Computed values

When B on C's site next to Be on Si's site in 4H-SiC (P63mc) (4H polytype, charge 0, spin 1/2, on the hexagonal site of Si and the quasi-cubic site of C, about Cs symmetry, nucleus: C with 1 Be at 1.82 Å and 3 Si at 1.86 to 1.88 Å, 3.19 Å from the atom with the most spin, mean of 2 alike) is calculated with DD-PBE0 on HSE06 geometries (remark: this charge is never the stable one; probably depends on the cell's size), the isotropic HFCC for ¹³C is 8.53 MHz, the axial component b of the carbon-13 hyperfine tensor (A∥ = a + 2b) is 7.70 MHz and the atomic spin population (Voronoi partitioning) is 0.072 electrons.
We ran PBEsol on HSE06 geometries on Be on C's site next to a vacancy of C in C (Fd-3m) (charge -2, spin 1, about C3v symmetry, nucleus: C with 4 C at 1.54 to 1.56 Å, 2.47 Å from the atom with the most spin, mean of 3 alike) and found that its isotropic HFCC for ¹³C is 11.1 MHz, its axial component b of the carbon-13 hyperfine tensor (A∥ = a + 2b) is 1.59 MHz and its atomic spin population (Voronoi partitioning) is 0.024 electrons.